Calculated properties

According to r2SCAN, a (110) film of Hf2PtCu (about 9 Å thick, with Zn for the outermost Cu) has an electron work function of 4.25 eV.
At the r2SCAN level, ordered CdS0.5Se0.5(100) (space group Pmn2_1, no. 31) (slab thickness = 4.2 Å) shows a specific surface energy of 0.34 J/m2.